crystal; space group; theory; remark; result
AgPt5; C2/m; r2SCAN+SOC; -; DOS within ~0.2 eV of EF 1.123 states/eV per atom
CoPt2Cu; P4/mmm; HSE12s; -; "DOS within ~0.2 eV of EF 0.279 states/eV per atom; spin polarization near the Fermi level -12.79 %; maximum site-projected spin moment 2.654 Bohr magnetons"
PdPtF6; R-3; r2SCAN; -; DOS within ~0.2 eV of EF 1.098 states/eV per atom
ScTi2InC; P4/mmm; rev-vdW-DF2; -; DOS within ~0.2 eV of EF 0.689 states/eV per atom
VFeIrPt; Pmmm; LDA (VWN); doubtful; "DOS within ~0.2 eV of EF 0.907 states/eV per atom; mean magnitude of the group velocity on the Fermi surface 2.840 10⁵ m/s; spin polarization near the Fermi level -28.28 %; maximum site-projected spin moment 1.936 Bohr magnetons"
NbMoGe2; P3m1; PBEsol; -; "DOS within ~0.2 eV of EF 0.538 states/eV per atom; Hill-averaged shear modulus GH 47.95 GPa; modulus of elasticity (Hill average) 132.1 GPa; C11 182.0 GPa; C12 159.1 GPa; C13 178.2 GPa"
Lu4SnN2S; P-6m2; HSE06; -; DOS within ~0.2 eV of EF 0.246 states/eV per atom
Ti3CuAl2; Pm; mBEEF; -; DOS within ~0.2 eV of EF 0.650 states/eV per atom
InSc; P4/mmm; WC; -; "DOS within ~0.2 eV of EF 1.006 states/eV per atom; ħω_p (directional average) 3.829 eV; free-carrier plasma energy in the ab plane 3.827 eV; Drude ħω_p (c-axis component) 3.832 eV; orientationally averaged ρλ figure of merit 14.31 10⁻¹⁶ Ω m²; in-plane ρλ product 14.68 10⁻¹⁶ Ω m²"
RuNi2Al3; P4/mmm; sX-LDA; -; DOS within ~0.2 eV of EF 0.234 states/eV per atom
TiTaGaC; P-3m1; r2SCAN; -; DOS within ~0.2 eV of EF 0.276 states/eV per atom
Sr2Zn4AlInSi2; C2; r2SCAN; -; DOS within ~0.2 eV of EF 0.211 states/eV per atom